{"formula": "ZB InAs", "case": "Re-on-In substitution (Re_In), 1 out of 16", "xc": "PBEsol", "calculated energy gap between occupied and unoccupied states [eV]": 0.000}
{"formula": "Al3 As4 In3 Sb2", "sg": "P2", "case": "Mg-on-In substitution (Mg_In) (next to 2 As and 2 Sb), 1 out of 6", "xc": "r2SCAN", "calculated energy gap between occupied and unoccupied states [eV]": 0.000}
{"formula": "In4Al3AsSb6", "sg": "P1", "case": "neutral Sb vacancy (site 2 of 6), 28-atom cell", "xc": "HSE06", "calculated energy gap between occupied and unoccupied states [eV]": 0.000}
{"formula": "As1 Ga4 P3", "sg": "Pm", "case": "neutral P monovacancy (V_P) (site 2 of 6), 32-atom host supercell", "xc": "r2SCAN+rVV10", "calculated energy gap between occupied and unoccupied states [eV]": 0.000}